Simulation summary

We ran r2SCAN + T-matrix and Boltzmann transport on Ga-site Pd (Pd_Ga) in β-Ga2O3 (C2/m) (octahedral Ga position, defect charge +1, N_defect = 1 x 10^20 cm^-3, carrier scattering of phonons omitted) (remark: this method missed its lab check on dopants that give free carriers; the defect's scattering is probably a little low; the longest shear waves are probably too slow) and found that its mode-averaged phonon-defect scattering rate at ν = 1 THz is 0.14 ns⁻¹.
We ran transition-state theory on HSE06-D3(BJ)//r2SCAN+rVV10 with a ωB97M-V cluster correction on the reaction Zn-O-H* + AlMe3 → Zn-O-AlMe2* + CH4 (next cycle's ligand exchange; following O-H* + ZnMe2 → O-ZnMe* + CH4 and then O-ZnMe* + H2O → O-Zn(OH)* + CH4; the grafted Zn is bonded to one O and one OH of the surface) on α-cristobalite SiO2(101) with 4.9 single silanols per nm² (1.63 nm² cell) (remark: r2SCAN+rVV10 missed its lab check on barriers) and found that its base-10 logarithm of the forward reaction rate constant (s⁻¹) from the adsorbed complex at 100 °C is -2.4, its base-10 logarithm of the forward reaction rate constant (s⁻¹) from the adsorbed complex at 200 °C is 1.0, its base-10 logarithm of the forward reaction rate constant (s⁻¹) from the adsorbed complex at 300 °C is 3.3 and its base-10 logarithm of the forward reaction rate constant (s⁻¹) from the adsorbed complex at 400 °C is 4.8.
When Y-site Ag (Ag_Y) in rhombohedral YOF (chemical potentials referenced to the elemental phases) is calculated with HSE06 (remark: a lower state may be missing; a hybrid suits this metal reservoir poorly; not checked against measurements), the defect formation energy at the valence band maximum (q = -4) is 28.82 eV.
We ran r²SCAN on P on C's site next to P on Si's site in 4H-SiC (P63mc) (on the hexagonal site of C and the quasi-cubic site of Si, net spin 0 μB at charge +2 and 1 μB at charge +1) (remark: one charge is never the lowest (negative U); the pair isn't bound at some charges) and found that its ΔQ (+2/+1) is 1.38 amu^½ Å and its largest atomic displacement between the +2 and +1 charge states is 0.20 angstrom.
When Hf0.25Zr0.75O2 with the monoclinic P21/c structure, Mg acceptors on 6.25% of the cation sublattice, O-site vacancies (3.12%) providing charge compensation (no applied stress, one SQS realization with cell contents Zr23Hf7Mg2O62) is calculated with r²SCAN (remark: not checked against measurements), the average high-frequency dielectric constant ε∞ is 4.63.
When an Y–Al defect pair (Y_La–Al_La) in hexagonal La2O3 (P-3m1) (charge +1, spin 1/2, about C1 symmetry, nucleus: Y with 7 O at 2.25 to 2.61 Å, part of the defect, 2.47 Å from the atom with the most spin) is calculated with r2SCAN on HSE06 geometries (remark: a lower, rearranged state exists), the spin density integrated over the atom's Voronoi cell is -0.009 electrons.
We ran rev-vdW-DF2 on Co diffusion along the coherent interface of Cu(111) with two sheets of h-BN (matched at 1:1 surface cells, rotated by 0°, BN strained by 0.7% and 0.7%) (remark: the same calculation in r2SCAN missed its lab check; an idealized interface) and found that its Q = E_f + Em along [-101] (E_f = 0 if no defect must form) is 1.55 eV, its Q = E_f + Em along [1-21] (E_f = 0 if no defect must form) is 1.55 eV, its activation energy in the easiest direction minus the bulk value is -0.56 eV and its Qgb − Qv + E_seg (minimum over directions, E_seg < 0 for segregation) is -0.52 eV.
When a Zn atom (bonded to 3 O; to 4 O without the defect; 1.76 Å from the defect) at an O vacancy holding one H (charge -1; as H on metal; the missing O was bonded to 1 In and 2 Zn; nearest metals Zn at 1.6 Å, Zn at 1.8 Å, In at 1.8 Å, Zn at 2.8 Å and In at 2.9 Å) in amorphous oxide with a metal composition of In:Ga:Zn = 1:1:4 is calculated with HSE06 on r2SCAN geometries (remark: such values missed their lab check; a learned potential made the glass; metals trap two of the electrons, and in HSE06 such forms are almost never as stable as charge +1), the ⁶⁷Zn quadrupole coupling constant (C_Q) is 18.3 MHz.
When an O atom (bonded to 1 In and 2 Ga at 1.84 to 2.14 Å) in amorphous oxide with a metal composition of In:Ga:Zn = 1:4:1 (quenched structure 4, no defects) is calculated with LAK on r2SCAN geometries (remark: such values missed their lab check; a learned potential made the glass), the nuclear quadrupole coupling constant C_Q of ¹⁷O is 3.02 MHz.
We ran r2SCAN+rVV10 on polar orthorhombic (Pca21) ZrO2 with N on 3.12% of the anion sites and Cl on 3.12% of the anion sites (stress-free, Zr32O60N2Cl2 cell, uniform polarization reversal through the tetragonal structure) and found that its volume per cation site at the transition state is 34.70 Å3 and its computed band-gap energy (at the transition state) is 3.96 eV.
When a GaSe-supported ZrSSe layer (Se-Zr-S bottom to top) in AbbA AcB registry (bottom-up stacking notation, uppercase anions, strained into a commensurate 1×1 cell) is calculated with rev-vdW-DF2 (remark: not checked against measurements), the change in electrostatic potential from the bottom vacuum to the top vacuum is -96.4 mV.
When interstitial O2 in a-InGaZnO with In:Ga:Zn = 1:1:2 (at a site beside a void where it rests at charge 0 as a triplet O2 molecule, with O bonded to Zn at 2.38 Å, Zn at 2.41 Å, and O bonded to no metal, Fermi level at the conduction band minimum, against O2 gas) is calculated with HISS (remark: a learned potential made the glass; not checked against measurements, and a related check on crystals missed; without dispersion; one site in one model), the energy required to form the defect in charge state 0 is 1.70 eV, the energy required to form the defect in charge state -1 is 0.56 eV and the energy required to form the defect in charge state -2 is -0.57 eV.
We ran HSE06//r2SCAN+rVV10 on the reaction OH(surface) + HCl(g) → Cl(surface) + H2O(g) on GaN(10-10), with one OH on each top Ga and one H on each top N, after replacing 2.0 OH per nm² by Cl (0.99 nm² cell) (remark: not checked against measurements) and found that its mean ΔE_rxn from zero up to this coverage is -0.53 eV and its mean reaction energy between 1.0 nm⁻² and this coverage is -0.51 eV.
When neutral hydrolysis of the Si–O bond in the Al silicate model cluster SiF3-OAl(OH)2(H2O) in water (+3 explicit H2O, pure H2O, associative) is calculated with PBE0-D3(BJ)/SMD//B3LYP-D4 (remark: this method missed its lab check; includes the metal's uptake of water; the metal may hold too few waters; forms with a further bridge, which can be much lower, were left out), the ΔG of the reactant complex vs. separated reactants (25 °C) is -24.7 kJ mol⁻¹, the relative Gibbs energy of TS1 (Si-O bond forming and H transfer, 25 °C, separated reactants taken as zero) is 14.6 kJ mol⁻¹, the relative Gibbs energy of intermediate 1 (adduct, 25 °C, separated reactants = 0) is -9.3 kJ mol⁻¹, the ΔG‡(TS2, H transfer) measured from the separated reactants at 25 °C is 10.0 kJ mol⁻¹, the ΔG(separated reactants → adduct Int2) at 25 °C is 3.7 kJ mol⁻¹ and the relative Gibbs energy of TS3 (Si-O scission, 25 °C, separated reactants = 0) is 20.4 kJ mol⁻¹.
When a Ga atom (bonded to 4 O at 1.81 to 1.86 Å) in amorphous Ga-Zn-O with Ga:Zn = 2:1 (quenched structure 6, no defects) is calculated with r2SCAN with semicore states (remark: such values missed their lab check; a learned potential made the glass), the ⁷¹Ga quadrupolar coupling constant C_Q is 20.7 MHz.
We ran r²SCAN on rutile GeO2 (P42/mnm) containing 7.5×10²⁰ cm⁻³ substitutional Nb on Ge sites (2.08% site fraction) (non-SOC calculation, ordered array of neutral impurities, host at its undoped r2SCAN lattice constants) (remark: not checked against measurements) and found that its computed forbidden energy gap of the dopant-free host is 2.453 eV.
We ran HISS on O-site N (N_O) in m-ZrO2 (3-fold Zr-coordinated O site, mean distance 2.09 Å, total magnetic moment 0 μB for q = +3 and 1 μB for q = +2, metastable configuration for q = +3) (remark: one charge is never the lowest (negative U); a lower electronic state was found; such barriers missed their lab check, and real ones can be far lower) and found that its Eb,n (classical, CC diagram, q = +3 before capture) is 2.17 eV and its non-radiative electron-capture barrier by Marcus theory, starting from charge state +3 is 2.16 eV.
We ran r2SCAN+rVV10 on a zero-bias MIM junction of FE Hf0.5Zr0.5O2(001) (Pca2_1) with W(110) on both sides (8 cation planes thick, ordered alloy, bcc W strained to fit the film, abrupt single-domain model, polarization counted from cubic fluorite, with Hf in place of all the outermost cations at its top interface, polarized toward the top interface, planes counted from the interface that the polarization points away from) (remark: not checked against measurements) and found that its average Bader charge of the cations in cation plane 7 is 2.66 e and its average Bader charge of the cations in cation plane 8 is 2.29 e.
We ran HSE06 on r2SCAN geometries on a Zn atom (bonded to 4 O; to 3 O without the defect; 2.44 Å from the defect) at an O vacancy holding two H (charge +2; as one H on metal and a hydroxyl; the missing O was bonded to 3 Ga; nearest metals Ga at 1.8 Å, Ga at 1.8 Å, Ga at 2.5 Å, Ga at 3.3 Å and Ga at 3.4 Å) in amorphous Ga-Zn-O with Ga:Zn = 5:1 (remark: such values missed their lab check; a learned potential made the glass) and found that its ⁶⁷Zn quadrupole coupling constant (C_Q) is 30.8 MHz.
When atomic O on C6H6-precovered Mo(321) (1.2 C6H6/nm²) (A = 1.67 nm²) is calculated with r2SCAN+rVV10//rev-vdW-DF2 (remark: the same calculation in rev-vdW-DF2 missed its lab check on clean surfaces; the clean surface's cell may differ in width), the shift in adsorption energy vs. the clean surface (positive if weaker) is -0.13 eV.
When the reactant complex of the gas-phase protolysis Ta(OH)3Br2 + H2O → Ta(OH)4Br + HBr (singlet) is calculated with ωB97M-V//ωB97X-D3(BJ) (remark: not checked against measurements), the enthalpy relative to the separated reactants at 298 K is -68.4 kJ mol⁻¹.
We ran LAK on r2SCAN geometries on an O atom (neighbours Zn at 2.03 Å (which has 5 O), In at 2.05 Å (4 O), In at 2.11 Å (4 O); 2.75 Å from the defect) at an O vacancy holding two H (charge 0; as two H on metals; the missing O was bonded to 4 In; nearest metals In at 2.1 Å, In at 2.2 Å, In at 2.3 Å, In at 2.4 Å and Ga at 3.2 Å) in amorphous oxide with a metal composition of In:Ga:Zn = 4:1:1 (remark: such values missed their lab check; a learned potential made the glass) and found that its nuclear quadrupole coupling constant C_Q of ¹⁷O is 5.37 MHz and its asymmetry parameter η of the electric field gradient tensor is 0.34.
We ran HISS on a Si dangling bond bonded to three C atoms near the interface between nitrided SiO2 and the polar faces of 4H-SiC (0.7 Å into the 4H-SiC from interface 1, the Si face, (0001), of 4H-SiC against nitrided SiO2, total charge 0, reaction: Si• + NH3 → Si-NH2 + H) (remark: one path at one site in one model; the bonds that change differ from those named; not checked against measurements) and found that its barrier height for the reverse reaction is 0.50 eV.
When the reaction SiH3CH3* → SiH2CH3* + H* on Co/Si-terminated CoSi(100) precovered with 1.9 (Cp) per nm² (A = 1.56 nm²) is calculated with r2SCAN+rVV10//rev-vdW-DF2 (remark: not checked against measurements; it may split as it lands; the slab's lower magnetic state isn't used), the ΔrE for separately adsorbed species is -0.43 eV.
We ran PW6B95-D3(BJ)//ωB97X-D3(BJ) on the product complex (PC) for the ligand exchange Al(C2H5)2(CH3)(g) + Zn(C2H5)2(g) → Al(C2H5)3(g) + Zn(C2H5)(CH3)(g) (spin-zero state) (remark: not checked against measurements) and found that its enthalpy relative to the separated reactants at 298 K is -52.4 kJ mol⁻¹.
When TaF5* → TaF4* + F* on the Al-terminated Al3Ta(110) surface with 5.0 C2H5/nm² preadsorbed (A = 1.4 nm²) is calculated with RPBE//rev-vdW-DF2 (remark: the layer rearranges into a higher form than its reference, and a lower one may exist; the reactant is unbound in this method, so this means little), the intrinsic activation energy of the surface step, from the adsorbed reactant is 0.18 eV.
We ran r²SCAN on interstitial Na in amorphous Ti42Si8N50 (initial guess: largest voids, structure relaxed, mean across sites) (remark: not checked against measurements; a learned potential made the glass) and found that its insertion energy relative to bulk Na is -0.24 eV.
When a hydroxyl's O at an O vacancy holding two H (charge +2) in amorphous oxide with a metal composition of In:Ga:Zn = 2:1:3 is calculated with r2SCAN ΔSCF (remark: a learned potential made the glass; without the cell's charged background, about 0.2 eV higher per unit of positive charge; some sites include a lasting rearrangement of the glass), the average O 1s binding energy shift of 7 sites with respect to the O average in the defect-free film is 1.53 eV, the Eb(O 1s, lowest of 7 sites) − Eb(O 1s, defect-free film mean) is 1.10 eV and the O 1s BE shift vs. the defect-free film's O mean (highest of 7 sites) is 1.99 eV.
When an O atom (bonded to 2 In and 2 Zn; 3.62 Å from the defect) at an O vacancy with one H 2.0 Å away (charge -1; as H on metal; the missing O was bonded to 3 In and 1 Zn; the metals nearest to the vacant site are Zn at 1.5 Å, In at 2.0 Å, In at 2.3 Å, In at 2.8 Å and In at 3.0 Å) in amorphous In-Zn-O with In:Zn = 1:1 is calculated with r²SCAN (remark: not checked against measurements; a learned potential made the glass; it may ionize in a larger cell; metals trap two of the electrons, and in HSE06 such forms are almost never as stable as charge +1; without the cell's charged background, about 0.2 eV higher per unit of positive charge; with the core hole its sign may differ), the initial-state contribution to the O 1s binding energy shift from the average over O atoms in the defect-free film is -0.35 eV and the initial-state O 1s core-level shift (CLS) from the same atom's binding energy in the pristine structure is 0.04 eV.
We ran HSE06 on a Hf atom (bonded to 6 O at 1.97 to 2.17 Å; 4.0 Å from the defect's centre; 3.3 Å into the amorphous Hf0.5Zr0.5O2 from the interface) at interstitial H (charge -1; 3.0 Å into the amorphous Hf0.5Zr0.5O2 from the interface) in a stack of amorphous Hf0.5Zr0.5O2 on amorphous SiO2 (remark: one small model of the interface) and found that its Hf IAO charge (ground state) is 1.50 e.
When a vacancy–As defect pair (V_Ga–As_Ga) in zinc-blende GaAs (F-43m) (μ_tot(q = +1) = 2 μB, μ_tot(q = 0) = 1 μB) is calculated with HSE06 (remark: the same atoms are lower as another defect; the spin is unsure; such energies were too low in their lab check), the classical (Franck-Condon) emission energy for radiative electron capture at charge +1 is 1.08 eV and the vertical hole photoionization energy of the defect in charge state +1 is 0.27 eV.
When an O atom (bonded to 4 Zn; 3.51 Å from the defect) at an O vacancy (charge 0; the missing O was bonded to 4 Zn; nearest metals Zn at 1.5 Å, Zn at 1.5 Å, Zn at 1.9 Å, Zn at 2.4 Å and Zn at 3.4 Å) in amorphous Ga-Zn-O with Ga:Zn = 1:5 is calculated with r²SCAN (remark: not checked against measurements; a learned potential made the glass; with the core hole its sign may differ), the initial-state contribution to the O 1s binding energy shift from the average over O atoms in the defect-free film is 0.35 eV and the initial-state O 1s core-level shift (CLS) from the same atom's binding energy in the pristine structure is -0.21 eV.